Computed values

[MACE-MPA-0 (machine-learned potential)] (010)-oriented orthorhombic ordered Ba0.5Sr0.5 surface (#65), 13.4 Å film: surface energy γ = 0.26 J/m^2
[LDA] (010)-oriented orthorhombic B4Fe surface (#58), 10.5 Å film (remark: doubtful): surface energy γ = 4.04 J/m^2
[r²SCAN] (010)-oriented orthorhombic C3Ta2Zr surface (#59), 6.8 Å film (remark: doubtful: it includes the strain energy of another functional's geometry): surface energy γ = 1.56 J/m^2
[PET-MAD-S 1.6 (machine-learned potential)] TaNb2CN2 (Immm), (001) surface, 4.7 Å film: surface energy γ = 2.05 J/m^2